Simulation summary

Formula  Method  Remark  Result
Pd_Se in free-standing monolayer 2H-MoSe2  DFT-HSE06  -  equilibrium charge state at midgap 0.00 e; highest thermodynamically stable charge state 0.00 e; most negative stable charge state -1 e
vacancy of Mo in free-standing monolayer MoSSe (Janus 2H)  rev-vdW-DF2  -  equilibrium charge state at midgap 0.00 e
Ni_Te in free-standing monolayer 2H-MoTe2  dielectric-dependent range-separated hybrid r²SCAN  a charge is only barely stable  equilibrium charge state at midgap 0.00 e; highest thermodynamically stable charge state 1 e; most negative stable charge state -2 e
free-standing hexagonal BN monolayer with one B atom replaced by Ti  rev-vdW-DF2  -  equilibrium charge state at midgap 0.00 e
Ru_W+V_Se defect complex in free-standing 2H-WSe2 single layer  rev-vdW-DF2  -  equilibrium charge state at midgap 0.00 e
Mo-on-S substitutional defect in suspended monolayer 2H-MoS2 subjected to 4% equibiaxial tension  rev-vdW-DF2  -  equilibrium charge state at midgap 0.00 e
Fe on S's site in free-standing monolayer 2H-WS2  rev-vdW-DF2  -  equilibrium charge state at midgap 0.00 e
free-standing single layer of 1T-SnS2 with one adsorbed antimony atom  dielectric-dependent range-separated hybrid r²SCAN  a further charge may be stable  equilibrium charge state at midgap 1 e; highest thermodynamically stable charge state 2 e; most negative stable charge state -1 e
a vacancy of S in free-standing monolayer PdS2 (pentagonal)  r²SCAN+rVV10  -  equilibrium charge state at midgap 0.00 e
a vacancy of Se beside a vacancy of Se in free-standing monolayer PdSe2 (pentagonal)  DFT-HSE06  -  equilibrium charge state at midgap 0.00 e; highest thermodynamically stable charge state 1 e; most negative stable charge state -1 e
vacancy of As in free-standing monolayer arsenene (buckled honeycomb)  r²SCAN+rVV10  -  equilibrium charge state at midgap 0.00 e
an adatom of O on free-standing monolayer GaTe  r²SCAN+rVV10  -  equilibrium charge state at midgap 0.00 e
an adatom of O on free-standing monolayer TiS3  dielectric-dependent range-separated hybrid r²SCAN  a further charge may be stable  equilibrium charge state at midgap 0.00 e; highest thermodynamically stable charge state 1 e; most negative stable charge state 0.00 e
Cl on S's site in free-standing monolayer WSSe (Janus 2H)  rev-vdW-DF2  -  equilibrium charge state at midgap 1 e
free-standing 1T-PtS2 monolayer with Te at the S site  DFT-HSE06  -  equilibrium charge state at midgap 0.00 e; only thermodynamically stable charge state 0.00 e
interstitial H inside the layer of free-standing monolayer InSe  r²SCAN+rVV10  -  equilibrium charge state at midgap 1 e
F on S's site in free-standing monolayer 1T-ZrS2  DFT-HSE06  -  equilibrium charge state at midgap 1 e; highest thermodynamically stable charge state 1 e; most negative stable charge state 0.00 e
free-standing 1T-HfS2 monolayer with Cl at the S site  rev-vdW-DF2  -  equilibrium charge state at midgap 1 e